DFT results

DFT (LDA) gives iodine-site tellurium in a sheet of LaPtI (1 out of 8) (remark: doubtful) a work function of 5.0 eV.

SOGGA gives selenium-site bismuth (site 1 of 4) in a sheet of HfZrS2Se2 (1 out of 12) a work function of 5.3 eV.

optB86b-vdW predicts that tetragonal PdCuSn(001) surface in I4/mmm (6.8 Å thick layer) has a work function of 4.7 eV.

DFT-HSE06 predicts that the (11-20) surface of TaCrGaC in P-3m1 (6.0 Å film) (remark: doubtful) has a work function of 3.9 eV.

DFT-r2SCAN predicts that hexagonal Ca6NiAs2(10-10) surface in P-62m (20.4 Å thick layer) has a work function of 2.4 eV.

HSE12 gives a film with its surfaces parallel to the (001) planes of MoNiB2 (thickness: approx. 13 Å, indexing: ordered cell, substitution: Pt for outermost Ni) a work function of 5.2 eV.

HSE03 gives monoclinic Au3In2Sn(010) surface in P2_1/m (7.7 Å thick layer) a work function of 3.9 eV.

HISS predicts that trigonal V2Fe(10-10) surface in P-3m1 (14.0 Å thick layer) has a work function of 4.0 eV.

r2SCAN+rVV10 gives the (11-20) surface of kotulskite (PdTe) in P63/mmc (6.2 Å film) a work function of 4.8 eV.

mBEEF predicts that rhombohedral BaHfAs2(11-20) surface in R-3m (6.0 Å thick layer) has a work function of 3.4 eV.

r2SCAN+SOC gives the (11-20) surface of BaLa2Pt in R-3m (4.2 Å film) a work function of 2.6 eV.

DFT (LDA) gives the (010) surface of Y5SiSe5 in C2/m (8.5 Å film) a work function of 3.7 eV.

DFT-r2SCAN predicts that a (101) film of EuRu2As2 (about 8 Å thick, with Si for the outermost As) has a work function of 4.7 eV.

rev-vdW-DF2 gives a film with its surfaces parallel to the (101) planes of YNi2Cu4 (thickness: approx. 8 Å, indexing: ordered cell, substitution: Ag for outermost Cu) a work function of 4.8 eV.

DFT-r2SCAN gives the (100) surface of YZrBi in I4/mmm (4.3 Å film) a work function of 3.6 eV.

DFT-HSE06 gives selenium-site antimony (site 4 of 6) in a sheet of Hf4ZrS4Se6 (8.33% Sb doping) (remark: doubtful) a work function of 5.7 eV.

DFT-PBEsol predicts that a (110) film of IrCo2Al (about 7 Å thick, with Ag for the outermost Al) has a work function of 5.0 eV.

DFT (LDA) predicts that tetragonal In2SbSe(110) surface in P4/mmm (8.9 Å thick layer) (remark: doubtful) has a work function of 4.6 eV.

DFT-PBEsol predicts that a film with its surfaces parallel to the (110) planes of AuCu2Zn (thickness ≈ 9 Å, indexed as {101} in the underlying tetragonal cell, Cd substituted for the outermost Au) (remark: doubtful) has a work function of 4.6 eV.

HISS predicts that orthorhombic Sr2PdNiAs4(110) surface in Amm2 (7.8 Å thick layer) has a work function of 3.8 eV.

DFT (LDA) gives monoclinic Mg2Au3Ag4(100) surface in C2/m (8.7 Å thick layer) a work function of 4.3 eV.

DFT-r2SCAN predicts that the (0001) surface of Mg4PdZn2 in R-3m (7.2 Å film) has a work function of 3.4 eV.

DFT-PBEsol predicts that hexagonal BaCu2Si(11-20) surface in P6_3/mmc (10.3 Å thick layer) has a work function of 3.1 eV.

DFT-r2SCAN predicts that tetragonal ErTiSi(100) surface in P4/nmm (4.0 Å thick layer) (remark: doubtful) has a work function of 3.2 eV.